At the PBEsol level, MgCd₃Zn₂Se₆ (Cm) (-1.5% biaxial strain in the (001) plane) shows a volume of 25.5 Å³/atom.